| crystal | symmetry | theory | average interband ε₂ between 800 and 2500 nm |
|---|---|---|---|
| B2Hf2Ir | P4/mbm | DFT-r2SCAN | 19 |